| Compound | Case | Functional | Remark | Harmonic wavenumber [cm-1] |
|---|---|---|---|---|
| α-cristobalite SiO2(101) with 4.9 single silanols per nm² | band of the Si-O stretch of OH bonded to Si (mixed with the motion of the slab's own bonds; one mode per cell) at the reacting site before the step La-O-H* + Hf(NMe2)4 → La-O-Hf(NMe2)3* + HNMe2 (earlier: LaCp3 binds at O-H and loses Cp as CpH, then H2O replaces the grafted group's Cp with OH, releasing CpH (twice)), 1.6 nm² cell | rev-vdW-DF2 | such values missed their lab check in r2SCAN+rVV10; other bonds also changed, which the equation doesn't show | 948 |